According to r²SCAN+D4, Ag2H6As2IBr (Pm) (remark: doubtful) has a directionally averaged hole effective mass (harmonic mean) of 1.188 m0.

At the DFT (PBEsol) level, monoclinic SrZn2PbTeSe3 (Pm) (remark: doubtful) shows a directionally averaged hole effective mass (harmonic mean) of 0.472 m0.

According to DFT (PBEsol), Rb2Mg2AsSb (P4mm) has a directionally averaged hole effective mass (harmonic mean) of 0.511 m0, a Hill-averaged shear modulus G_H of 15.59 GPa, a modulus of elasticity (Hill average) of 38.39 GPa, a second-order elastic constant C11 of 57.49 GPa and a second-order elastic constant C12 of 8.01 GPa.

According to TASK, InGaAl2Sb3As (Cm) has a directionally averaged hole effective mass (harmonic mean) of 0.134 m0.

According to DFT (LDA), hexagonal AuRhO2 (P63/mmc) has a directionally averaged hole effective mass (harmonic mean) of 3.498 m0.

At the r²SCAN+SOC level, trigonal RbCdTlCl6 (P312) (remark: doubtful) shows a directionally averaged hole effective mass (harmonic mean) of 3.969 m0.

According to DFT (PBEsol), rhombohedral Sr3CaN2F2 (R-3m) (remark: doubtful) has a directionally averaged hole effective mass (harmonic mean) of 2.054 m0.

According to LMBJ, tetragonal ordered Ga0.2Al0.8N (I-4) (remark: doubtful) has a directionally averaged hole effective mass (harmonic mean) of 0.727 m0.